Q: What does PBE give for Fe on the Zn site (FeZn) (site 3 of 5) in MgZn₅O₆ (Cm) (6.67% Fe-doped) (remark: doubtful: the moment doesn't fit the electron count, so bands are partly filled on this k-mesh)?
A: The calculated widest gap near the Fermi level is 0.715 eV and the calculated gap between filled and empty levels is 0.000 eV.

Q: What does PBE give for N on the O site (NO) in calcite-type scandium borate (8.33% N-doped)?
A: The calculated widest gap near the Fermi level is 2.274 eV and the calculated gap between filled and empty levels is 1.078 eV.

Task: estimate the LDA result for a neutral Y vacancy in BiYO2Te (I4mm) (25-atom cell).
Answer: calculated widest gap near the Fermi level 1.182 eV and calculated gap between filled and empty levels 0.000 eV

Q: What does PBE+D3(BJ) give for a neutral Ga vacancy (VGa) in ordered In₀.₅Ga₀.₅P (P3m1) (36-site supercell)?
A: The calculated widest gap near the Fermi level is 0.800 eV and the calculated gap between filled and empty levels is 0.000 eV.
As measured, undoped In0.5Ga0.5P (alloy, F-43m) has a band gap of 1.92 eV (298 K, totally disordered alloy, near 1:1 Ga:In).